Crystal	Space group	System	Functional	Remark	Surface energy per unit area [J/m^2]
hexagonal Ti3Cu4Si2	P-62m	(10-10) face, 5.2 Å film	vdW-DF3-opt2	doubtful: it includes the strain energy of another functional's geometry	2.5
rhombohedral HgZnO2	R-3m	(11-20) face, 9.6 Å film	HSE06	-	0.3
orthorhombic Hf3SiC	Cmcm	(110) face, 6.5 Å film	r2SCAN	-	2.5
trigonal SrCaAu2Zn2	P-3m1	(11-20) face, 4.5 Å film	HSE12s	doubtful: it includes the strain energy of another functional's geometry	0.7
tetragonal Ti2WAl	P4/mmm	(110) face, 9.1 Å film	rMS-RPBEl	doubtful: it includes the strain energy of another functional's geometry	2.3
trigonal Na2Nb2Se3S	P3m1	(11-20) face, 7.0 Å film	PBEsol	-	1.2
tetragonal Nb8Ir	I4/mmm	(100) face, 14.5 Å film	r²SCAN+SOC	-	2.9
monoclinic GaAl4PAs4	Cm	(010) face, 6.0 Å film	PET-OMAD-S (machine-learned potential)	-	0.8
tetragonal Pt2Pd3Cu	P4/mmm	(110) face, 3.9 Å film	HSE06	doubtful: it includes the strain energy of another functional's geometry	1.7
monoclinic SrCaAg	C2/m	(110) face, 4.0 Å film	HSE06	doubtful: it includes the strain energy of another functional's geometry	0.6
hexagonal NbCoGe	P63mc	(11-20) face, 8.0 Å film	r²SCAN-L	doubtful: it includes the strain energy of another functional's geometry	2.3
FePt2	I41/amd	(101) surface, 7.6 Å film	MEAM (force field)	-	2.9
orthorhombic LuFeO3	Pnma	(100) face, 5.5 Å film	PBEsol	doubtful: the reference from which the result counts may be unsound	1.2
monoclinic BiSO3F	P21/m	(100) face, 9.1 Å film	r2SCAN	-	0.2
hexagonal Y2RhGa3	P63/mmc	(10-10) face, 14.2 Å film	r2SCAN	-	1.1
TiNb2Si2	P4/mbm	(101) surface, 9.2 Å film	PET-MAD-S 1.6 (machine-learned potential)	-	2.8